DFT results

| Compound | System | Functional | Remark | Surface-normal component of the infrared intensity per cell [km/mol] |
|---|---|---|---|---|
| hydroxylated α-cristobalite SiO₂(101) (single silanols, 4.9 OH/nm²) | band of the symmetric N-C stretch of CH2 bonded to C and N (mixed with the Si-N stretch of N bonded to two C and Si; C-C stretch of CH3 bonded to C; one mode per cell) at the reacting site after the step O-H* + SiMe3(NEt2) → O-SiMe2(NEt2)* + CH4, computational cell 1.6 nm² in area | r²SCAN+rVV10 | not checked against measurements; the product may have lower forms | 0.0 |